DFT results

According to rev-vdW-DF2, diffusion of the pair of substitutional S and a vacancy on Si sites along the coincidence interface of C54 TiSi2(001) with two sheets of graphene (matched at 1:4 surface cells, rotated by 0.1°, graphene strained by -2.8% and -3.4%, with a the shortest axis and c the longest) (remark: the same calculation in r2SCAN missed its lab check; an idealized interface) has a defect segregation energy with respect to bulk TiSi2 (negative = bound) of -2.67 eV.
At the DFT-PBEsol level, diffusion of F_i along the (101) twin interface in TiSi2 (Strukturbericht C54) (axes ordered a < b < c) (remark: not checked against measurements; some host atoms leave their sites in the lowest form) shows a defect segregation energy with respect to bulk TiSi2 (negative = bound) of -0.25 eV.